{"formula": "CsInSb4", "sg": "C2", "case": "temperature: 300", "xc": "r²SCAN+rVV10", "lattice thermal conductivity along the c axis at 300 K (BTE, r2SCAN) [W/(m K)]": 0.44}
{"formula": "Be5Ge2Si3N10", "sg": "P-4m2", "case": "temperature: 300", "xc": "r2SCAN meta-GGA", "lattice thermal conductivity along the c axis at 300 K (BTE, r2SCAN) [W/(m K)]": 39.50}
{"formula": "PbMgSi2O6", "sg": "C2/c", "xc": "DD-RSH-CAM with spin-orbit coupling", "calculated band-gap energy [eV]": 6.21}
{"formula": "La₄O₃N", "sg": "Pm3̄m", "xc": "r2SCAN meta-GGA", "bulk modulus K [GPa]": 134}
{"formula": "calcium hafnate", "sg": "R3c", "xc": "HSE06 with spin-orbit coupling", "fraction of the CBM spin texture along a single axis (HSE06) [%]": 50, "HSE06 spin-splitting energy ΔE at the CBM [meV]": 31, "energy gap E_g from the HSE06 hybrid functional with spin–orbit interaction [eV]": 6.35, "VB-edge spin splitting Δ_v from HSE06 [meV]": 54, "HSE06 Rashba coefficient α_R at the CBM [eV Å]": 0.32, "HSE06-calculated overall uniaxial share of spin polarisation at the conduction band edge [%]": 50}
{"formula": "SrAl2O(BO3)2", "sg": "P312", "xc": "r2SCAN meta-GGA", "total magnetic moment per atom [μB per atom]": 0.00}
{"formula": "vanadium monoxide", "sg": "Cmcm", "case": "(111) facet", "xc": "r2SCAN meta-GGA", "surface energy [J/m2]": 1.81}
{"formula": "BaSr₂CaSnSeS₄", "sg": "Cmc2₁", "xc": "at 0 K, r²SCAN+rVV10", "largest clamped electro-optic coefficient [pm/V]": 35.47, "clamped Pockels figure of merit n³r maximised over direction [pm/V]": 538.4, "max. n³r^S/ε (ε parallel to the field) [pm/V]": 24.25}
{"formula": "Ba2Sr3P3H", "sg": "P63cm", "xc": "r2SCAN meta-GGA", "total magnetic moment per atom [μB per atom]": 0.00}
{"formula": "MgTi₃N₄", "sg": "Pm3̄m", "xc": "DFT (PBEsol)", "shear modulus [GPa]": 205, "Young's modulus [GPa]": 491}
{"formula": "Pd₂PtS₃", "sg": "P4₂/mmc", "case": "temperature: 300", "xc": "Boltzmann equation in PET-MAD, on a structure that the potential relaxed and DFT didn't", "ratio of coherences' conductivity κ_C to total lattice thermal conductivity at 300 K (Boltzmann equation, machine-learned force field) [%]": 0.51, "relative weight of the four-phonon channel in the scattering of phonons that carry heat, from MLIP-based Boltzmann transport at 300 K [%]": 6.3, "mean free path above which phonons carry half of the heat at 300 K (Boltzmann transport, machine-learned potential) [nm]": 134.0, "phonon thermal conductivity along a at 300 K from the BTE with MLIP force constants [W/(m K)]": 38.64, "κ_L along b at 300 K (BTE, MLIP) [W/(m K)]": 38.64, "c-axis κ_lat at 300 K from Boltzmann transport with a machine-learned force field [W/(m K)]": 18.06}
{"formula": "Li₆BeO₄", "sg": "C2/c", "xc": "r2SCAN meta-GGA", "formation enthalpy [eV atom⁻¹]": -2.12}
{"formula": "zircon scandium vanadate", "xc": "r2SCAN meta-GGA", "ε_∞ (r2SCAN)": 4.66}
{"formula": "Ca2PdO4", "sg": "Pbam", "xc": "r2SCAN meta-GGA", "calculated band-gap energy [eV]": 1.07}
{"formula": "LiNiCr(PO4)2", "sg": "Pmma", "case": "temperature: 300", "xc": "r²SCAN+U", "remark": "without scattering by spins", "phonon thermal conductivity κ_ph in the direction where it is highest, from the Boltzmann equation with r2SCAN+U at 300 K [W/(m K)]": 6.53, "average κ_L at 300 K without isotope scattering (r2SCAN+U, phonon BTE) [W/(m K)]": 5.81, "BTE-calculated LTC along the a axis at 300 K using r2SCAN+U [W/(m K)]": 5.68, "lattice contribution to the thermal conductivity along b at 300 K (Peierls–Boltzmann equation, r2SCAN with a Hubbard U correction) [W/(m K)]": 6.53, "c-axis lattice thermal conductivity at 300 K from the Boltzmann transport equation with r2SCAN+U [W/(m K)]": 5.11}
{"formula": "TmHf₃B₈", "sg": "P6/mmm", "xc": "r2SCAN meta-GGA", "remark": "4f levels left out", "calculated band-gap energy [eV]": 0.00}
{"formula": "ordered CdTe₀.₅S₀.₅", "sg": "P4̄m2", "xc": "HSE06 hybrid DFT", "HSE06 Fermi surface complexity factor for electrons": 0.9, "smallest principal electron effective mass (HSE06) [m_0]": 0.13, "HSE06 conduction-band effective mass in the heavy-mass direction [m_0]": 0.14, "smallest HSE06 direct gap between the first and second conduction bands near the band edge [eV]": 2.42, "assured electron Fermi-surface complexity factor N_v*K* at the HSE06 level": 0.9, "assured electron density-of-states effective mass (HSE06) [m_0]": 0.13}
{"formula": "Hf₂Si₃", "sg": "I4̄m2", "case": "(118) facet", "xc": "r²SCAN+rVV10", "work function Φ [eV]": 4.56}
{"formula": "Li2La2Y4Ga", "sg": "I4/mmm", "xc": "r2SCAN meta-GGA", "remark": "the magnetic order is undecided", "maximum local moment m_max [μ_B]": 0.34, "magnetic polarization J [T]": 0.00, "magnitude of the spin polarization at the Fermi level [%]": 0.00, "FM stabilisation energy against the most favourable competing order [meV per magnetic atom]": -4}
{"formula": "KBa₅Hf₅NbO₁₈", "sg": "Pmmm", "xc": "r²SCAN, of the electrons alone, at long wavelengths", "Δn": 0.006, "RI": 2.103}
{"formula": "orthorhombic beryllium silicon nitride", "sg": "Pna2₁", "case": "(110) facet", "xc": "r2SCAN meta-GGA", "remark": "may be polar", "surface energy [J/m2]": 2.73}
{"formula": "MgPdO₃", "sg": "C2/m", "xc": "r²SCAN+rVV10", "calculated band-gap energy [eV]": 1.61}
{"formula": "NiAl8Ge", "sg": "P4/mmm", "case": "spin-orbit: if heavy", "xc": "r²SCAN with the coupling to phonons", "Sommerfeld constant from r2SCAN with any spin-orbit coupling correction included [mJ/(mol K²)]": 11.96}
{"formula": "YTaRhIrSb₂", "sg": "I2₁2₁2₁", "xc": "r2SCAN meta-GGA", "calculated density [g/cm3]": 10.53, "E_hull (compound itself excluded from the hull) [meV/atom]": 3, "cohesive energy (E_coh) [eV atom⁻¹]": 5.85}